Computed values

## amorphous gallium-zinc oxide (1:5 Ga:Zn), O atom (of a hydroxyl; neighbours Zn at 1.94 Å (which has 4 O), Zn at 2.08 Å (4 O), Zn at 2.12 Å (4 O); H at 0.967 Å; 0.97 Å from the defect) at interstitial H (charge +1; as a hydroxyl; nearest metals Zn at 2.4 Å, Zn at 2.6 Å, Zn at 2.6 Å, Zn at 2.6 Å and Zn at 2.7 Å)
r2SCAN meta-GGA results
remark: not checked against measurements; a learned potential made the glass; without the cell's charged background, about 0.2 eV higher per unit of positive charge; with the core hole its sign may differ
ΔEB(O 1s, initial state) with respect to the pristine-film O average: 1.19 eV
O 1s binding energy shift without final-state effects, relative to the same atom in the absence of the defect: 1.38 eV

## (100) HfF₄, reaction Hf* + F* + H(Me2amd)(g) → Hf(Me2amd)* + HF(g) (Me2amd = N,N'-dimethylacetamidinate) at a top Hf atom (originally bonded to 6 F), 1.52 nm² supercell
RPBE//r²SCAN+rVV10 results
remark: not checked against measurements
ligand-uptake reaction energy: 0.61 eV